First-principles data

Q: What does HISS give for ZrMgNa₂Te₄ (P2/m)?
A: The computed minimum direct energy gap is 0.974 eV.

Task: estimate the r²SCAN result for lunar caustic (AgNO₃) (P2₁2₁2).
Answer: computed minimum direct energy gap 2.329 eV